{"formula": "Be2ReTa2", "sg": "P4/mbm", "xc": "DFT (r2SCAN)", "spectral reflectance R(λ) at 450 nm [%]": 51, "spectral reflectance R(λ) at 550 nm [%]": 52, "spectral reflectance R(λ) at 633 nm [%]": 53, "spectral reflectance R(λ) at 650 nm [%]": 53}
{"formula": "Ge6Rh7Tm4", "sg": "Im-3m", "xc": "DFT (r2SCAN)", "spectral reflectance R(λ) at 450 nm [%]": 46, "spectral reflectance R(λ) at 550 nm [%]": 57, "spectral reflectance R(λ) at 633 nm [%]": 56, "spectral reflectance R(λ) at 650 nm [%]": 55}
{"formula": "B2 CoTi", "sg": "Pm-3m", "xc": "DFT (r2SCAN)", "spectral reflectance R(λ) at 450 nm [%]": 54, "spectral reflectance R(λ) at 550 nm [%]": 48, "spectral reflectance R(λ) at 633 nm [%]": 47, "spectral reflectance R(λ) at 650 nm [%]": 47}
{"formula": "Ga8Pd4Y", "sg": "I4/mmm", "xc": "DFT (r2SCAN)", "spectral reflectance R(λ) at 450 nm [%]": 57, "spectral reflectance R(λ) at 550 nm [%]": 60, "spectral reflectance R(λ) at 633 nm [%]": 63, "spectral reflectance R(λ) at 650 nm [%]": 62}
{"formula": "Ag4Sn3Te8", "sg": "R-3m", "xc": "r2SCAN+rVV10", "spectral reflectance R(λ) at 450 nm [%]": 40, "spectral reflectance R(λ) at 550 nm [%]": 33, "spectral reflectance R(λ) at 633 nm [%]": 32, "spectral reflectance R(λ) at 650 nm [%]": 32}
{"formula": "Au3Mg3Sr", "sg": "P6_3/m", "xc": "DFT (r2SCAN)", "spectral reflectance R(λ) at 450 nm [%]": 66, "spectral reflectance R(λ) at 550 nm [%]": 76, "spectral reflectance R(λ) at 633 nm [%]": 75, "spectral reflectance R(λ) at 650 nm [%]": 74}
{"formula": "Al2Ge2InRhSc3", "sg": "Amm2", "xc": "DFT (r2SCAN)", "spectral reflectance R(λ) at 450 nm [%]": 50, "spectral reflectance R(λ) at 550 nm [%]": 48, "spectral reflectance R(λ) at 633 nm [%]": 48, "spectral reflectance R(λ) at 650 nm [%]": 48}
{"formula": "AuBaZn", "sg": "Immm", "xc": "DFT (r2SCAN)", "spectral reflectance R(λ) at 450 nm [%]": 54, "spectral reflectance R(λ) at 550 nm [%]": 60, "spectral reflectance R(λ) at 633 nm [%]": 61, "spectral reflectance R(λ) at 650 nm [%]": 62}
{"formula": "Ag5Ba2Zn4", "sg": "C2/m", "xc": "DFT (r2SCAN)", "spectral reflectance R(λ) at 450 nm [%]": 60, "spectral reflectance R(λ) at 550 nm [%]": 64, "spectral reflectance R(λ) at 633 nm [%]": 67, "spectral reflectance R(λ) at 650 nm [%]": 68}
{"formula": "Mg8Ru", "sg": "I4/mmm", "xc": "DFT (r2SCAN)", "spectral reflectance R(λ) at 450 nm [%]": 74, "spectral reflectance R(λ) at 550 nm [%]": 71, "spectral reflectance R(λ) at 633 nm [%]": 68, "spectral reflectance R(λ) at 650 nm [%]": 68}
{"formula": "CaLaBi", "sg": "I4/mmm", "xc": "r2SCAN+rVV10", "spectral reflectance R(λ) at 450 nm [%]": 39, "spectral reflectance R(λ) at 550 nm [%]": 36, "spectral reflectance R(λ) at 633 nm [%]": 31, "spectral reflectance R(λ) at 650 nm [%]": 30}
{"formula": "Y2PdIn", "sg": "P4/mmm", "xc": "DFT (r2SCAN)", "spectral reflectance R(λ) at 450 nm [%]": 36, "spectral reflectance R(λ) at 550 nm [%]": 43, "spectral reflectance R(λ) at 633 nm [%]": 45, "spectral reflectance R(λ) at 650 nm [%]": 46}
{"formula": "BaIn3Rh", "sg": "Cmmm", "xc": "DFT (r2SCAN)", "spectral reflectance R(λ) at 450 nm [%]": 47, "spectral reflectance R(λ) at 550 nm [%]": 48, "spectral reflectance R(λ) at 633 nm [%]": 53, "spectral reflectance R(λ) at 650 nm [%]": 54}
{"formula": "CaPdTe", "sg": "P6_3mc", "xc": "DFT (r2SCAN)", "spectral reflectance R(λ) at 450 nm [%]": 43, "spectral reflectance R(λ) at 550 nm [%]": 46, "spectral reflectance R(λ) at 633 nm [%]": 41, "spectral reflectance R(λ) at 650 nm [%]": 40}
{"formula": "C2La2W", "sg": "P4_2/mnm", "xc": "DFT (r2SCAN)", "spectral reflectance R(λ) at 450 nm [%]": 44, "spectral reflectance R(λ) at 550 nm [%]": 50, "spectral reflectance R(λ) at 633 nm [%]": 51, "spectral reflectance R(λ) at 650 nm [%]": 51}
{"formula": "ordered Hf0.5Ti0.5C", "sg": "R-3m", "xc": "DFT (r2SCAN)", "spectral reflectance R(λ) at 450 nm [%]": 41, "spectral reflectance R(λ) at 550 nm [%]": 44, "spectral reflectance R(λ) at 633 nm [%]": 46, "spectral reflectance R(λ) at 650 nm [%]": 46}
{"formula": "Ag7Sb", "sg": "Fm-3m", "xc": "DFT (r2SCAN)", "spectral reflectance R(λ) at 450 nm [%]": 69, "spectral reflectance R(λ) at 550 nm [%]": 77, "spectral reflectance R(λ) at 633 nm [%]": 82, "spectral reflectance R(λ) at 650 nm [%]": 82}
{"formula": "CaNiAs", "sg": "P63/mmc", "xc": "DFT (r2SCAN)", "spectral reflectance R(λ) at 450 nm [%]": 42, "spectral reflectance R(λ) at 550 nm [%]": 38, "spectral reflectance R(λ) at 633 nm [%]": 52, "spectral reflectance R(λ) at 650 nm [%]": 55}
{"formula": "AgSn5", "sg": "Cmmm", "xc": "DFT (r2SCAN)", "spectral reflectance R(λ) at 450 nm [%]": 81, "spectral reflectance R(λ) at 550 nm [%]": 82, "spectral reflectance R(λ) at 633 nm [%]": 83, "spectral reflectance R(λ) at 650 nm [%]": 83}
{"formula": "Al2Au3Sr", "sg": "Cmcm", "xc": "DFT (r2SCAN)", "spectral reflectance R(λ) at 450 nm [%]": 51, "spectral reflectance R(λ) at 550 nm [%]": 55, "spectral reflectance R(λ) at 633 nm [%]": 53, "spectral reflectance R(λ) at 650 nm [%]": 54}
{"formula": "As2CaCuSr", "sg": "Cmc2_1", "xc": "DFT (r2SCAN)", "spectral reflectance R(λ) at 450 nm [%]": 32, "spectral reflectance R(λ) at 550 nm [%]": 23, "spectral reflectance R(λ) at 633 nm [%]": 18, "spectral reflectance R(λ) at 650 nm [%]": 17}
{"formula": "GeHfPt", "sg": "Pnma", "xc": "DFT (r2SCAN)", "spectral reflectance R(λ) at 450 nm [%]": 47, "spectral reflectance R(λ) at 550 nm [%]": 52, "spectral reflectance R(λ) at 633 nm [%]": 53, "spectral reflectance R(λ) at 650 nm [%]": 53}
{"formula": "Ag6PdZn10", "sg": "P-31m", "xc": "DFT (r2SCAN)", "spectral reflectance R(λ) at 450 nm [%]": 69, "spectral reflectance R(λ) at 550 nm [%]": 68, "spectral reflectance R(λ) at 633 nm [%]": 76, "spectral reflectance R(λ) at 650 nm [%]": 76}
{"formula": "PdRh2Y3", "sg": "P4/mmm", "xc": "DFT (r2SCAN)", "spectral reflectance R(λ) at 450 nm [%]": 35, "spectral reflectance R(λ) at 550 nm [%]": 45, "spectral reflectance R(λ) at 633 nm [%]": 57, "spectral reflectance R(λ) at 650 nm [%]": 58}
{"formula": "CrMoW2", "sg": "P4/mmm", "xc": "DFT (r2SCAN)", "spectral reflectance R(λ) at 450 nm [%]": 59, "spectral reflectance R(λ) at 550 nm [%]": 57, "spectral reflectance R(λ) at 633 nm [%]": 54, "spectral reflectance R(λ) at 650 nm [%]": 55}
{"formula": "CN4O3Sc8", "sg": "R-3m", "xc": "DFT (r2SCAN)", "spectral reflectance R(λ) at 450 nm [%]": 21, "spectral reflectance R(λ) at 550 nm [%]": 19, "spectral reflectance R(λ) at 633 nm [%]": 11, "spectral reflectance R(λ) at 650 nm [%]": 9}
{"formula": "LaMnRuSi2", "sg": "I-4m2", "xc": "DFT (r2SCAN)", "spectral reflectance R(λ) at 450 nm [%]": 46, "spectral reflectance R(λ) at 550 nm [%]": 49, "spectral reflectance R(λ) at 633 nm [%]": 52, "spectral reflectance R(λ) at 650 nm [%]": 53}
{"formula": "BaAu2", "sg": "I41/amd", "xc": "DFT (r2SCAN)", "spectral reflectance R(λ) at 450 nm [%]": 48, "spectral reflectance R(λ) at 550 nm [%]": 52, "spectral reflectance R(λ) at 633 nm [%]": 48, "spectral reflectance R(λ) at 650 nm [%]": 47}
{"formula": "Ir5Ti3", "sg": "Cmmm", "xc": "DFT (r2SCAN)", "spectral reflectance R(λ) at 450 nm [%]": 60, "spectral reflectance R(λ) at 550 nm [%]": 59, "spectral reflectance R(λ) at 633 nm [%]": 56, "spectral reflectance R(λ) at 650 nm [%]": 56}
{"formula": "Y4Pt3Ag", "sg": "Pm", "xc": "DFT (r2SCAN)", "spectral reflectance R(λ) at 450 nm [%]": 45, "spectral reflectance R(λ) at 550 nm [%]": 43, "spectral reflectance R(λ) at 633 nm [%]": 47, "spectral reflectance R(λ) at 650 nm [%]": 49}
{"formula": "Mg2Sb4Sr3", "sg": "C2/m", "xc": "r2SCAN+rVV10", "spectral reflectance R(λ) at 450 nm [%]": 40, "spectral reflectance R(λ) at 550 nm [%]": 36, "spectral reflectance R(λ) at 633 nm [%]": 33, "spectral reflectance R(λ) at 650 nm [%]": 33}
{"formula": "HfIr2Sc3", "sg": "Pmc2_1", "xc": "DFT (r2SCAN)", "spectral reflectance R(λ) at 450 nm [%]": 45, "spectral reflectance R(λ) at 550 nm [%]": 47, "spectral reflectance R(λ) at 633 nm [%]": 50, "spectral reflectance R(λ) at 650 nm [%]": 50}